We ran DFT-PBE on neutral V_Se in antifluorite Li₂Se (Fm3̄m, #225) (48-atom simulation cell, Se-rich chemical potentials) and found that its formation energy is 4.51 eV. We ran DFT (LDA) on the (11-20) surface of TaSiC2 (R3m) (8.0 Å film) (remark: doubtful: it includes the strain energy of another functional's geometry) and found that its surface energy is 2.31 J/m2.